ZB InP, Be substituting for In by HSE06 -> nearest-neighbor Be-P distance (charge state -1) 2.27 Å, displacement of Be from the lattice site in charge state -1 0.05 Å